Simulation summary

Formula & Case & Theory & Remark & Marcus barrier for conduction-band electron capture by the 0 charge state [eV] \\
\hline
m-HfO$_2$ & Ti$_{\mathrm{Hf}}$, total spin moment of 0 μB in the 0 charge state and 1 μB in the -1 charge state & r²SCAN & such barriers missed their lab check, and real ones can be far lower & 0.04 \\